AM05 gives orthorhombic ZrTi2Co2Si3 in Cmcm, orthorhombic a density of states within about 0.4 eV of the Fermi energy of 0.788 states/eV per atom.
GGA-PBEsol gives a neutral magnesium monovacancy (next to 4 Pd) in monoclinic Mg4Pd2Sn5 in P2/m, monoclinic (supercell size: 33 atoms) a density of states within about 0.4 eV of the Fermi energy of 0.403 states/eV per atom.
r2SCAN meta-GGA gives a neutral rhodium monovacancy (next to 2 Ni and 10 Rh) in cubic Rh7Ni in Fm-3m, cubic (supercell size: 32 atoms) a density of states within about 0.4 eV of the Fermi energy of 1.232 states/eV per atom, a spin polarization P close to the Fermi level of -5.33 % and a maximum spin magnetic moment on a single atom of 1.102 Bohr magnetons.
HSE06 hybrid DFT gives a neutral O vacancy (2-fold site) in MnCu2O5 in C2/m (32-atom cell) a density of states within about 0.4 eV of the Fermi energy of 0.101 states/eV per atom, a spin polarization P close to the Fermi level of -3.66 %, a total spin magnetic moment of the cell of 5.999 Bohr magnetons and a maximum spin magnetic moment on a single atom of 2.369 Bohr magnetons.
DFT-LDA predicts that orthorhombic Y2Au in Pnma, orthorhombic has a density of states within about 0.4 eV of the Fermi energy of 0.878 states/eV per atom.
DFT-LDA predicts that Ti2NbSn in P42/mmc has a density of states within about 0.4 eV of the Fermi energy of 1.418 states/eV per atom.
HSE06 hybrid DFT gives lithium replacing magnesium (4-fold site) in trigonal Mg2Ge in P31m, trigonal (substitution level 1/18) a density of states within about 0.4 eV of the Fermi energy of 0.180 states/eV per atom.
BLYP predicts that NiGaSn2O6 in R3 has a density of states within about 0.4 eV of the Fermi energy of 0.247 states/eV per atom, a spin polarization P close to the Fermi level of -73.91 % and a maximum spin magnetic moment on a single atom of 1.355 Bohr magnetons.
r2SCAN meta-GGA gives orthorhombic Ir5Rh in Amm2, orthorhombic a density of states within about 0.4 eV of the Fermi energy of 1.219 states/eV per atom.
TASK gives U2Ir2Sn in P4/mbm a density of states within about 0.4 eV of the Fermi energy of 1.400 states/eV per atom, a spin polarization P close to the Fermi level of 63.21 % and a maximum spin magnetic moment on a single atom of 2.037 Bohr magnetons.
GGA-PBEsol predicts that tin replacing silicon (5-fold site) in tetragonal BaPdSi3 in I4mm, tetragonal (substitution level 1/15) has a density of states within about 0.4 eV of the Fermi energy of 0.333 states/eV per atom.
r2SCAN+SOC predicts that W substituting for V (site 1 of 3) in V5Mo in P-3m1 (1 in 30) has a density of states within about 0.4 eV of the Fermi energy of 1.309 states/eV per atom.